formula & space group & system & theory & remark & result \\
\hline
ZnIr2S4 & Fd-3m & (100) surface & DFT-r2SCAN & may be polar & surface energy 1.22 J/m² \\
Li3La3W2O12 & Ia-3d & - & DFT-r2SCAN & - & mean surface energy of the equilibrium shape 0.95 J/m²; share of the equilibrium shape on its main form of face 92 %; flatness of the equilibrium shape 1; elongation of the equilibrium shape 1; sphericity of the equilibrium shape 0.92; formation energy of a 5 nm particle -2.894 eV per atom \\
Co3Ir3Al2 & P4/mmm & - & DFT-r2SCAN & - & largest atomic moment 2.17 μB; magnetisation 0.78 T; size of the spin polarisation at Fermi level 59 %; lead of parallel spins over the best other order 5 meV per magnetic atom \\
TaNi2Ru & P4/mmm & - & DFT-r2SCAN & - & formation energy -0.32 eV per atom \\
RbCdSF & P6_3mc & - & r²SCAN+rVV10 & - & volume 24.8 Å³ per atom \\
HfMo6S14I4Br2Cl6 & C2/m & - & r²SCAN+D4 & - & net magnetic moment 0.00 μB per atom \\
CuTi8Sn7F48 & P4/mmm & - & DFT-HSE06 & - & calculated band gap 1.84 eV \\
Hf2TaC2Te & P6_3/mmc & - & DFT-r2SCAN & - & bulk modulus 185 GPa \\
BiRhS & P213 & - & r²SCAN+rVV10 & - & formation energy -0.52 eV per atom \\
Rb2K2PdTe2Cl2 & Cmmm & - & r²SCAN+rVV10 & - & calculated band gap 0.68 eV \\
Ca3(AsO4)2 (tricalcium arsenate) & C2/c & (20-1) facet & DFT-r2SCAN & - & surface energy 0.68 J/m² \\
Rb2Ba3Si4Te4O24 & R-3 & - & r²SCAN+rVV10 & - & net magnetic moment 0.00 μB per atom \\
Bi11Sc12SbO36 & P1 & - & DFT-r2SCAN & - & net magnetic moment 0.00 μB per atom \\
RbNa2Pd3P2 & R-3m & - & DFT-r2SCAN & - & calculated band gap 0.00 eV \\
CuPt-type In0.5Ga0.5As & - & - & r²SCAN+rVV10 & - & volume 25.3 Å³ per atom \\
KAg3Au2 & P6/mmm & - & DFT-r2SCAN & - & density 9.65 g/cm³; cohesive energy 2.86 eV/atom; states at Fermi level 0.229 per eV per atom \\